Computed values

## NbNi2Si2 (#139)
HSEsol results
remark: without LO-TO splitting
highest-frequency Γ mode without LO–TO splitting: 564 cm-1

## Br6NiRa (#166), constrained to the RaPdBr6 lattice
SOGGA results
remark: without LO-TO splitting
highest-frequency Γ mode without LO–TO splitting: 253 cm-1

## GeIn2Ni3 (#191)
HISS results
remark: without LO-TO splitting
highest-frequency Γ mode without LO–TO splitting: 320 cm-1

## Sc2SiGeS6 (R3), on the lattice of Sc2SiGeSe6
MACE-MPA-0+D3(BJ) (machine-learned potential) results
remark: without LO-TO splitting
highest-frequency Γ mode without LO–TO splitting: 468 cm-1

## As5BGa2In2 (#119)
GFN1-xTB (tight binding) results
remark: without LO-TO splitting
highest-frequency Γ mode without LO–TO splitting: 519 cm-1

## CaK2O7Ta2 (#139)
MACE-MPA-0 (machine-learned potential) results
remark: without LO-TO splitting
highest-frequency Γ mode without LO–TO splitting: 789 cm-1

## CN4Si2 (#41), +0.75% [001]/[100] shear strain
r2SCAN+D3(BJ)-ATM results
remark: without LO-TO splitting
highest-frequency Γ mode without LO–TO splitting: 2340 cm-1

## NiSiTa (#12)
DFT-PBEsol results
remark: without LO-TO splitting
highest-frequency Γ mode without LO–TO splitting: 448 cm-1

## Zn6S4SeTe (P3m1)
DFT (r2SCAN) results
remark: without LO-TO splitting
highest-frequency Γ mode without LO–TO splitting: 336 cm-1

## Mg7S5SeTe (R3m)
MACE-MPA-0 (machine-learned potential) results
remark: without LO-TO splitting
highest-frequency Γ mode without LO–TO splitting: 360 cm-1

## D019 Fe3Ga, +0.8% [0001] uniaxial strain
DFT-PBEsol results
remark: without LO-TO splitting
highest-frequency Γ mode without LO–TO splitting: 304 cm-1

## BaBiCaPb (#47)
DFT-PBEsol results
remark: without LO-TO splitting
highest-frequency Γ mode without LO–TO splitting: 138 cm-1

## ordered ZnS0.8Te0.2 (#156)
DFT-PBEsol results
remark: without LO-TO splitting
highest-frequency Γ mode without LO–TO splitting: 338 cm-1

## LaPd4Zn (#65), (100) in-plane biaxial strain of -4.5%, no out-of-plane cell relaxation
hybrid DFT (HSE06) results
remark: without LO-TO splitting
highest-frequency Γ mode without LO–TO splitting: 299 cm-1

## C4Si3W (#38)
GFN1-xTB (tight binding) results
remark: without LO-TO splitting
highest-frequency Γ mode without LO–TO splitting: 746 cm-1

## CGeSi4 (#44)
DFT-PBEsol results
remark: without LO-TO splitting
highest-frequency Γ mode without LO–TO splitting: 579 cm-1

## Au2CuMg3 (#65), constrained to the Mg3Ir2Cu lattice
hybrid DFT (HSE06) results
remark: without LO-TO splitting
highest-frequency Γ mode without LO–TO splitting: 344 cm-1

## B20 ruthenium monosilicide, -1.5% [001] uniaxial strain
CHGNet 0.3.0 (machine-learned potential) results
remark: without LO-TO splitting
highest-frequency Γ mode without LO–TO splitting: 209 cm-1

## Hf3Ru (#71)
hybrid DFT (HSE06) results
remark: without LO-TO splitting
highest-frequency Γ mode without LO–TO splitting: 196 cm-1

## CoIrMo2Ru2Si6 (#42), +3.6% [010]/[001] shear strain
PET-OMAD-S (machine-learned potential) results
remark: without LO-TO splitting
highest-frequency Γ mode without LO–TO splitting: 380 cm-1

## PtS (P42/mmc), -1.5% biaxial strain in the (100) plane
GFN1-xTB (tight binding) results
remark: without LO-TO splitting
highest-frequency Γ mode without LO–TO splitting: 384 cm-1

## WPtAg (P4/nmm)
hybrid DFT (HSE06) results
remark: without LO-TO splitting
highest-frequency Γ mode without LO–TO splitting: 225 cm-1

## Ag4Pd4Pt (#139), +2% [001] uniaxial strain
EAM (force field) results
remark: without LO-TO splitting
highest-frequency Γ mode without LO–TO splitting: 178 cm-1

## AgLa3Mg2 (#123)
PET-OMat-S (machine-learned potential) results
remark: without LO-TO splitting
highest-frequency Γ mode without LO–TO splitting: 194 cm-1